[r2SCAN+rVV10] orthorhombic Sb₁₀Sr₁₁ (space group Immm, No. 71): calculated density = 5.07 g/cc, energy relative to competing phases = 4 meV atom⁻¹, cohesive energy = 3.55 eV/atom, total density of states (TDOS) at EF = 0.15 per eV per atom
[r2SCAN] tetragonal Si₁₈Ta₂W₇ (space group P4₂/mmc, No. 131), spin-unpolarized: calculated density = 9.71 g/cc, cohesive energy = 6.09 eV/atom, total density of states (TDOS) at EF = 0.214 per eV per atom
[RPBE] monoclinic GaGe₃Sr₃ (space group C2/m, No. 12), (201̄) slab: E_ads(H) from RPBE = 0.00 eV, ΔE_ads(OH) at the RPBE level = -1.37 eV, RPBE adsorption energy of H relative to that of OH = 1.37 eV
[r2SCAN] orthorhombic MgNa₂O₆Si₂ (space group Fdd2, No. 43): calculated density = 2.60 g/cc, energy relative to competing phases = 9 meV atom⁻¹, cohesive energy = 5.53 eV/atom
[r2SCAN] orthorhombic Fe₆Ga₆Ti (space group Immm, No. 71), (010) slab: E_ads(O) from r2SCAN = -0.95 eV, E_ads(N) from r2SCAN = -0.71 eV, E_ads(N) − E_ads(O) (r2SCAN) = 0.238 eV
[the Bethe-Salpeter equation (on r2SCAN's bands)] cubic N₂O₆Sr (space group Pa3̄, No. 205): S1 exciton binding energy (BSE) = 4.185 eV, energy of the first bright exciton relative to the lowest singlet exciton = 2802 meV, offset above S1 of the lowest singlet exciton that is not optically dark = 2604 meV, exciton singlet–triplet splitting = 405.0 meV
[DD-r2SCANH with spin-orbit coupling] orthorhombic Ag₂GeSSe₂ (space group Cmc2₁, No. 36): DD-r2SCANH minimum direct gap minus fundamental gap = 0.26 eV
[r2SCAN] Pt4Cu3Ge (space group I4/mmm): calculated density = 15.77 g/cc, energy relative to competing phases = 6 meV atom⁻¹, cohesive energy = 5.06 eV/atom, total density of states (TDOS) at EF = 0.34 per eV per atom
[r2SCAN] orthorhombic CaGa₂Ni (space group Cmcm, No. 63): net spin moment = 0.00 μB per atom
[r2SCAN] monoclinic As₃W₂ (space group C2/m, No. 12): net spin moment = 0.00 μB per atom
[r2SCAN] tetragonal Nb₅Sb₂Zn (space group I4/mcm, No. 140), (100) slab: workfunction = 4.21 eV
[r2SCAN] NiPdAl2 (space group P4/mmm): net spin moment = 0.00 μB per atom